Calculated properties

Crystal, System, Functional, Remark, net Ru atom uptake per ALD cycle at 200 °C [atoms/nm²]
"thermal (plasma-free) ALD of Ru on Ru(0001), Ru(dmbd)(CO)3 + H2 chemistry", "doses: 10 Pa for 2 s then 100 Pa for 10 s, with 5 s purges, dmbd: 2,3-dimethylbutadiene", a mean-field microkinetic model on r2SCAN+rVV10//rev-vdW-DF2 (worse than guessing on published processes), "this model missed its lab check; the model has no sink for the precursor's carbon, so any that stays limits growth; no growth of Ru, with solid C favoured; that may be false, as this functional puts deposition too far uphill", 0.14